- a-Al$_2$O$_3$ with a surface OH coverage of 7.2 per nm², inhibitor layer of ethanethiol (bound by EtSH + OH* → C2H5S* + H2O), 1.11 nm² cell: r2SCAN+rVV10 (remark: this method missed its lab check on layers' densities and losses; one patch of a glass that a learned potential made; the full layer is unfavourable at 200 °C and 100 Pa; the slab has a lower form) reaction energy per additional molecule on increasing the coverage from 3.6 to 4.5 nm⁻² 0.34 eV, reaction energy per additional molecule on increasing the coverage from 4.5 to 5.4 nm⁻² 0.79 eV
- clean TiN (100) facet, inhibitor layer of ethanol (bound by EtOH → C2H5O* + ½ H2), 1.78 nm² cell: rev-vdW-DF2//r2SCAN+rVV10 (remark: r2SCAN+rVV10 missed its lab check on layers' densities and losses) reaction energy per additional molecule on increasing the coverage from 0 to 0.6 nm⁻² -1.22 eV, reaction energy per additional molecule on increasing the coverage from 0.6 to 1.1 nm⁻² -1.30 eV, reaction energy per additional molecule on increasing the coverage from 1.1 to 2.2 nm⁻² -1.35 eV, reaction energy per additional molecule on increasing the coverage from 2.2 to 2.8 nm⁻² -1.34 eV, reaction energy per additional molecule on increasing the coverage from 2.8 to 3.9 nm⁻² -1.42 eV, reaction energy per additional molecule on increasing the coverage from 3.9 to 4.5 nm⁻² -1.40 eV
- (110) face of bare molybdenum, ordered monolayer of the carboxylic acid C13H23F3O2 (R-COOH → RCOO* + ½ H2, R = 12,12,12-trifluorododecyl): optB88-vdW on rev-vdW-DF2 geometries (remark: not checked against measurements; a small difference, which magnifies errors; at one density or more, a carboxylate has bent over, and binds through its carbon too) grafting energy per additional molecule between grafting densities of 3.58 and 4.09 nm⁻² (negative = favourable) -3.4 eV, grafting energy per additional molecule between grafting densities of 4.09 and 4.77 nm⁻² (negative = favourable) -3.4 eV
- bare Cu(111), inhibitor layer of CF3COOH (bound by CF3COOH → C2O2F3* + ½ H2), 1.48 nm² cell: rev-vdW-DF2//r2SCAN+rVV10 (remark: r2SCAN+rVV10 missed its lab check on layers' densities and losses) reaction energy per additional molecule on increasing the coverage from 4 to 4.7 nm⁻² -0.62 eV, reaction energy per additional molecule on increasing the coverage from 4.7 to 5.4 nm⁻² -0.36 eV, reaction energy per additional molecule on increasing the coverage from 5.4 to 6.1 nm⁻² -0.55 eV, reaction energy per additional molecule on increasing the coverage from 6.1 to 6.7 nm⁻² 2.74 eV
- bare monoclinic HfO2(001), ordered monolayer of the phosphonic acid C10H6F17O3P (R-PO(OH)2 → RPO3H* + H*, R = 1H,1H,2H,2H-perfluorodecyl, H* on a surface anion): r2SCAN+rVV10 on rev-vdW-DF2 geometries (remark: not checked against measurements; a small difference, which magnifies errors; at one density or more, includes a rearrangement of the surface; at one density or more, protons moved, so the layer isn't quite the equation's product) grafting energy per additional molecule between grafting densities of 2.53 and 3.79 nm⁻² (negative = favourable) -3.8 eV
- (0001) face of bare ruthenium, ordered monolayer of the thiol C12H10S (R-SH → RS* + ½ H2, R = biphenyl-4-yl): r2SCAN+rVV10 on rev-vdW-DF2 geometries (remark: not checked against measurements; a small difference, which magnifies errors) grafting energy per additional molecule between grafting densities of 3.17 and 3.97 nm⁻² (negative = favourable) -3.2 eV, grafting energy per additional molecule between grafting densities of 3.97 and 4.54 nm⁻² (negative = favourable) -2.2 eV
- bare tungsten(110), inhibitor layer of butanal (bound by butanal → C4H7O* + ½ H2), 1.48 nm² cell: rev-vdW-DF2//r2SCAN+rVV10 (remark: r2SCAN+rVV10 missed its lab check on layers' densities and losses) reaction energy per additional molecule on increasing the coverage from 0 to 0.7 nm⁻² -2.05 eV, reaction energy per additional molecule on increasing the coverage from 0.7 to 1.3 nm⁻² -2.05 eV, reaction energy per additional molecule on increasing the coverage from 1.3 to 2 nm⁻² -2.17 eV, reaction energy per additional molecule on increasing the coverage from 2 to 2.7 nm⁻² -1.84 eV, reaction energy per additional molecule on increasing the coverage from 2.7 to 3.4 nm⁻² -1.48 eV, reaction energy per additional molecule on increasing the coverage from 3.4 to 4 nm⁻² -1.66 eV
- methylated amorphous SiO2 (a model of SiOCH), with 2.8 Si-CH3 and 1.4 OH per nm², inhibitor layer of aniline (bound by aniline → C6H6N* + H*, opening a bond of the surface), 1.45 nm² cell: optB88-vdW//r2SCAN+rVV10 (remark: r2SCAN+rVV10 missed its lab check on layers' densities and losses; one patch of a glass that a learned potential made; sensitive to the site; the slab may have a lower form; this layer may not form) reaction energy per additional molecule on increasing the coverage from 0 to 0.7 nm⁻² -1.04 eV, reaction energy per additional molecule on increasing the coverage from 0.7 to 1.4 nm⁻² -0.81 eV, reaction energy per additional molecule on increasing the coverage from 1.4 to 2.1 nm⁻² -0.54 eV, reaction energy per additional molecule on increasing the coverage from 2.1 to 2.8 nm⁻² -0.36 eV, reaction energy per additional molecule on increasing the coverage from 2.8 to 3.4 nm⁻² -0.58 eV, reaction energy per additional molecule on increasing the coverage from 3.4 to 4.1 nm⁻² -0.36 eV